First-principles data

- reaction Ir(EtCp)* + O* → Ir(cyclo[C(CHCH3)CHCHCHCH])* + OH* on Ir(111): rev-vdW-DF2 (remark: this method missed its lab check) activation energy relative to the separately adsorbed reactants 1.20 eV
- Sc(C5H5)2Cl* + AlH2* → Sc(C5H5)2* + AlH2Cl* on Al3Sc(111) (Al/Sc-terminated): optB88-vdW//rev-vdW-DF2 (remark: the same calculation in rev-vdW-DF2 missed its lab check) activation energy relative to the separately adsorbed reactants 0.65 eV
- the reaction NH2* + O* → NH* + OH* on Co/Si-terminated CoSi2(110): r2SCAN+rVV10//rev-vdW-DF2 (remark: the same calculation in rev-vdW-DF2 missed its lab check) activation energy relative to the separately adsorbed reactants 0.74 eV
- the reaction Mo(CH2CHCH2)Cp(CO)2* + H* → Mo(CH2CHCH2)(CO)2* + CpH* on Mo(110): rev-vdW-DF2 (remark: this method missed its lab check; only an estimate, as no saddle converged) activation energy relative to the separately adsorbed reactants 2.89 eV
- reaction Rh(cod)(Cp)* + O* → Rh(Cp)* + cyclo[CH(O)CH2CH2CHCHCH2CH2CH]* on Rh(111), cod: 1,5-cyclooctadiene: optB88-vdW//rev-vdW-DF2 (remark: the same calculation in rev-vdW-DF2 missed its lab check; the path may rise further; only an estimate, as no saddle converged) activation energy relative to the separately adsorbed reactants 1.11 eV
- reaction Ti(N(CH3)2)2Cl2* + H* → Ti(N(CH3)2)Cl2* + HN(CH3)2* on Al-terminated γ-TiAl(110): rev-vdW-DF2 (remark: this method missed its lab check) activation energy relative to the separately adsorbed reactants 1.60 eV
- elementary step Ru(C2H5)Cl(CO)3* + H* → RuCl(CO)3* + C2H6* on Ru(0001): RPBE//rev-vdW-DF2 (remark: a ligand is bound by another atom than usual) activation energy relative to the separately adsorbed reactants 1.08 eV
- Cu(111) surface reaction between an adsorbed hfac ligand and HCOOH* that produces H(hfac)* and HCOO*, Hhfac: hexafluoroacetylacetone (enol), hfac: hexafluoroacetylacetonate: RPBE//rev-vdW-DF2 activation energy relative to the separately adsorbed reactants 0.99 eV
- the reaction Al(CH3)3* + TaBr5* → Al(CH3)3Br* + TaBr4* on Al-terminated Al3Ta(110): RPBE//rev-vdW-DF2 (remark: close to its periodic image, so may depend on the cell's size; only an estimate, as no saddle converged; further bonds break past the saddle) activation energy relative to the separately adsorbed reactants 1.01 eV
- reaction TiCpCl3* + H* → TiCl3* + CpH* on Al-terminated Al3Ti(110): rev-vdW-DF2 (remark: this method missed its lab check; the path may rise further; a lower minimum lies just before the saddle; only an estimate, as no saddle converged; the top lies below the separated reactants or products) activation energy relative to the separately adsorbed reactants -0.09 eV
- RhCl(PF3)2* + SiH3* → Rh(PF3)2* + SiH3Cl* on Si-terminated RhSi(011) (MnP-type, b < a < c): RPBE//rev-vdW-DF2 activation energy relative to the separately adsorbed reactants 0.85 eV
- elementary step WHCl5* + H* → WCl5* + H2* on W(110): optB88-vdW//rev-vdW-DF2 (remark: the same calculation in rev-vdW-DF2 missed its lab check; a pose with a barely broken bond is lower; only an estimate, as no saddle converged) activation energy relative to the separately adsorbed reactants 1.63 eV
- SiCH3* + H* → CH4* + Si* on the mixed nickel–silicon-terminated (111) surface of NiSi: r2SCAN+rVV10//rev-vdW-DF2 (remark: the same calculation in rev-vdW-DF2 missed its lab check) activation energy relative to the separately adsorbed reactants 2.40 eV
- reaction of adsorbed NH2 with adsorbed O to form adsorbed NH and adsorbed OH on the Si-terminated (111) surface of TiSi2 in the C54 structure: r2SCAN+rVV10//rev-vdW-DF2 (remark: the same calculation in rev-vdW-DF2 missed its lab check; the surface itself rearranges) activation energy relative to the separately adsorbed reactants 0.99 eV
- the reaction CH3O* + NH3* → CH3OH* + NH2* on N-terminated ε-TaN(10-11): r2SCAN+rVV10//rev-vdW-DF2 (remark: the same calculation in rev-vdW-DF2 missed its lab check) activation energy relative to the separately adsorbed reactants 1.37 eV
- reaction Ir(EtCp)(cod)* + H* → Ir(cod)* + EtCpH* on Si-terminated IrSi(011) (axes b < a < c), EtCpH: 1-ethylcyclopentadiene, cod: 1,5-cyclooctadiene: optB88-vdW//rev-vdW-DF2 (remark: the same calculation in rev-vdW-DF2 missed its lab check; the path may rise further; the barrier may be far too high, as the path may not begin at the reactant's lowest pose; only an estimate, as no saddle converged) activation energy relative to the separately adsorbed reactants 1.97 eV